crystal & space group & case & functional & remark & result \\
\hline
hexagonal rubidium magnesium trifluoride & - & point defect Mgᵢ & r2SCAN with HSE06 band edges & further charges may be stable & zero-phonon transition energy for hole capture by the q = +1 defect 6.80 eV; reorganization energy for hole capture by the q = +1 defect 1.55 eV; ⟨ħω⟩ (h⁺ capture, initial q = +1) 46 meV; HR factor S, lower limit (h⁺ capture, charge state +1) 33.5; classical hole capture barrier (q = +1) 4.43 eV; emission maximum assuming radiative hole capture by a center of charge +1 5.25 eV \\
Mo(Se₁₋ₓTeₓ)₂ (x = 0.75) & #194 & random alloy & r2SCAN+rVV10 & - & mean separation between nearest-neighbor molybdenum and selenium atoms 2.54 angstrom; mean separation between nearest-neighbor molybdenum and tellurium atoms 2.72 angstrom \\